Interstitial W in monoclinic HfO2 (P21/c) (charge +3, spin 1/2, about C1 symmetry, nucleus: O with 1 W at 2.03 Å and 3 Hf at 2.14 to 2.22 Å, 2.03 Å from the atom with the most spin) was studied in PBEsol on HSE06 geometries, where its isotropic hyperfine interaction with the oxygen-17 nucleus equals 0.66 MHz, its anisotropic part b of the ¹⁷O hyperfine interaction (A∥ = a_iso + 2b) equals -4.20 MHz, its eQV_zz/h at the ¹⁷O nucleus equals -2.47 MHz and its ∫(ρ↑ − ρ↓) dV over the atom's Voronoi cell equals 0.038 electrons.